MACE-MPA-0 (machine-learned potential) run on CdZnO2 (space group P3m1), -0.5% uniaxial strain along [1-100] finished: total energy per atom referenced to zero strain = 0.089 meV/atom, uniaxial normal stress (compression negative) = -0.399 GPa
LDA run on Co2RuMgC (space group P4/mmm), under biaxial strain of +1.5% in the (001) plane (remark: doubtful) finished: total energy per atom referenced to zero strain = 7.938 meV/atom, average in-plane normal stress (+ tensile, − compressive) = 7.113 GPa
SevenNet-0+D3(BJ) (machine-learned potential) run on cinnabar (HgS) (space group P3_221), under biaxial strain of -0.75% in the (11-20) plane finished: total energy per atom referenced to zero strain = 0.433 meV/atom, average in-plane normal stress (+ tensile, − compressive) = -0.391 GPa
SevenNet-l3i5 (machine-learned potential) run on AlCuSSe (space group I2_12_12_1), under biaxial strain of +1% in the (010) plane finished: total energy per atom referenced to zero strain = 0.996 meV/atom, average in-plane normal stress (+ tensile, − compressive) = 0.780 GPa
PET-OMat-S (machine-learned potential) run on MnFe4Pt3Pd4 (space group Pmmm), +3% shear strain between [100] and [010] (remark: not the ground state) finished: total energy per atom referenced to zero strain = 4.096 meV/atom, shear stress component = 3.053 GPa
rVV10 run on Zr5SSe9 (space group P3m1), under biaxial strain of -1% in the (0001) plane finished: total energy per atom referenced to zero strain = 2.091 meV/atom, average in-plane normal stress (+ tensile, − compressive) = -1.323 GPa
PET-OMat-S (machine-learned potential) run on ecandrewsite (TiZnO3), +1% uniaxial deformation along [0001] finished: total energy per atom referenced to zero strain = 0.611 meV/atom, uniaxial normal stress (compression negative) = 1.819 GPa
PET-OMat-S+D3(BJ) (machine-learned potential) run on VCsN2 (space group Fd-3m), -1% uniaxial deformation along [110] finished: total energy per atom referenced to zero strain = 0.624 meV/atom, uniaxial normal stress (compression negative) = -1.146 GPa
SevenNet-0 (machine-learned potential) run on Al3U (space group Pm-3m), +0.75% uniaxial deformation along [001] (remark: not the ground state) finished: total energy per atom referenced to zero strain = 0.264 meV/atom, uniaxial normal stress (compression negative) = 0.586 GPa
SevenNet-0 (machine-learned potential) run on NbMo3CN3 (space group P3m1), +0.8% biaxial strain in the (0001) plane finished: total energy per atom referenced to zero strain = 2.213 meV/atom, average in-plane normal stress (+ tensile, − compressive) = 4.064 GPa
PBEsol run on ZnNa2Br4 (space group Cmmm), under biaxial strain of +1% in the (001) plane finished: total energy per atom referenced to zero strain = 0.324 meV/atom, average in-plane normal stress (+ tensile, − compressive) = 0.301 GPa
rev-vdW-DF2 run on ZrHfSeO5 (space group Pm), -1% uniaxial deformation along [010] finished: total energy per atom referenced to zero strain = 1.212 meV/atom, uniaxial normal stress (compression negative) = -2.774 GPa
rev-vdW-DF2 run on Sn2ZrHf2Se10 (space group P-3m1), under biaxial strain of +1% in the (0001) plane finished: total energy per atom referenced to zero strain = 1.913 meV/atom, average in-plane normal stress (+ tensile, − compressive) = 1.222 GPa
PBEsol run on Al3Ga2InN6 (space group P3m1), under biaxial strain of -1.5% in the (0001) plane finished: total energy per atom referenced to zero strain = 6.690 meV/atom, average in-plane normal stress (+ tensile, − compressive) = -6.170 GPa
r2SCAN+D3(BJ) run on Ag15P4S16Cl3 (space group I-43d), under biaxial strain of +3% in the (110) plane (remark: doubtful: the cells may differ in a second way, such as a distortion that only some of them made, so their differences needn't come from the stated change) finished: total energy per atom referenced to zero strain = 2.302 meV/atom, average in-plane normal stress (+ tensile, − compressive) = 1.437 GPa
SevenNet-l3i5 (machine-learned potential) run on brownmillerite In2Sr2O5, under biaxial strain of +0.8% in the (100) plane finished: total energy per atom referenced to zero strain = 0.941 meV/atom, average in-plane normal stress (+ tensile, − compressive) = 1.160 GPa
r2SCAN run on Sn3SeTe2 (space group I4/mmm), +0.5% uniaxial deformation along [001] finished: total energy per atom referenced to zero strain = 0.278 meV/atom, uniaxial normal stress (compression negative) = 0.608 GPa
PBEsol run on GaIn3Te4, two-dimensional structure, +1.5% uniaxial strain along the shortest lattice vector finished: total energy per atom referenced to zero strain = 1.152 meV/atom, σ_2D (uniaxial, tensile positive) = 0.649 N/m
PBEsol run on In3GaAl4SbAs7 (space group Pm), +3.6% biaxial strain in the (100) plane finished: total energy per atom referenced to zero strain = 19.83 meV/atom, average in-plane normal stress (+ tensile, − compressive) = 3.350 GPa
r2SCAN+D3(BJ) run on Bi4As2Se3 (space group P-3m1), +1.5% uniaxial deformation along [1-100] finished: total energy per atom referenced to zero strain = 1.535 meV/atom, uniaxial normal stress (compression negative) = 1.192 GPa
PBEsol run on Cu3Pt2Co2 (space group C2/m), +1.5% biaxial (001) strain at constant perpendicular cell length (remark: doubtful) finished: total energy per atom referenced to zero strain = 8.006 meV/atom
SevenNet-0 (machine-learned potential) run on B7N5P2 (space group R3m), -0.75% biaxial strain in the (11-20) plane finished: total energy per atom referenced to zero strain = 1.451 meV/atom, average in-plane normal stress (+ tensile, − compressive) = -4.182 GPa
PBEsol run on Na4UO5 (space group I4/m), +2.25% uniaxial strain along [001], other dimensions held finished: total energy per atom referenced to zero strain = 3.366 meV/atom, uniaxial normal stress (compression negative) = 3.499 GPa
PBEsol run on Hg2Ge2PAs3 (space group C2), +1% biaxial (001) strain at constant perpendicular cell length finished: total energy per atom referenced to zero strain = 2.084 meV/atom, average in-plane normal stress (+ tensile, − compressive) = 1.444 GPa
PBEsol run on WTeO6 (space group P6/mmm), +2.4% biaxial (11-20) strain at constant perpendicular cell length finished: total energy per atom referenced to zero strain = 21.26 meV/atom, average in-plane normal stress (+ tensile, − compressive) = 9.618 GPa
MACE-MPA-0 (machine-learned potential) run on CoNi2Se4 (space group C2/m), +1% biaxial strain in the (010) plane finished: total energy per atom referenced to zero strain = 1.287 meV/atom, average in-plane normal stress (+ tensile, − compressive) = 1.216 GPa
MACE-MPA-0 (machine-learned potential) run on HfZrTi2Nb4Ge4 (space group Amm2), +2% uniaxial strain along [100] finished: total energy per atom referenced to zero strain = 5.523 meV/atom, uniaxial normal stress (compression negative) = 4.797 GPa
PBEsol run on PbAgSm (space group P6_3mc), [1-100], [0001] shear strain component = +1.5% (remark: doubtful: the cells may be in different spin or electronic states, so their differences needn't come from the stated change) finished: total energy per atom referenced to zero strain = -2.338 meV/atom
PBEsol run on TiCo4Pt (space group F-43m), -1.5% biaxial strain in the (111) plane, other dimensions held finished: total energy per atom referenced to zero strain = 9.510 meV/atom, average in-plane normal stress (+ tensile, − compressive) = -8.387 GPa
CHGNet 0.3.0 (machine-learned potential) run on nickeline (NiAs) (space group P63/mmc), +2.25% biaxial strain in the (0001) plane finished: total energy per atom referenced to zero strain = 6.238 meV/atom, average in-plane normal stress (+ tensile, − compressive) = 3.027 GPa
EAM (force field) run on Pt4Fe2MoCu (space group P4/mmm), under biaxial strain of +0.75% in the (001) plane finished: total energy per atom referenced to zero strain = 0.523 meV/atom, average in-plane normal stress (+ tensile, − compressive) = 0.772 GPa
rev-vdW-DF2 run on SbAlCl6 (space group C2/m), under biaxial strain of +1% in the (010) plane finished: total energy per atom referenced to zero strain = 0.013 meV/atom, average in-plane normal stress (+ tensile, − compressive) = 0.099 GPa